Computed values

Task: estimate the DD-PBE0 on HSE06 geometries result for the point defect Fe_i in sapphire (alumina) (charge +1, spin 3/2, about Ci symmetry, nucleus: Al with 6 O at 1.84 to 1.98 Å, 3.69 Å from the atom with the most spin, mean of 2 alike) (remark: the isotropic part lacks core polarization).
Answer: ²⁷Al isotropic hyperfine coupling constant 0.91 MHz and axial part b of the aluminum-27 hyperfine interaction (A∥ = A_iso + 2b) 0.43 MHz

Task: estimate the PBEsol on HSE06 geometries result for interstitial H next to interstitial N in wurtzite AlN (P63mc) (charge -1, spin 1/2, about Cs symmetry, nucleus: Al with 4 N at 1.78 to 1.89 Å, 3.33 Å from the atom with the most spin) (remark: this charge is never the stable one; the isotropic part lacks core polarization).
Answer: ²⁷Al isotropic hyperfine coupling constant -2.89 MHz and axial part b of the aluminum-27 hyperfine interaction (A∥ = A_iso + 2b) 2.10 MHz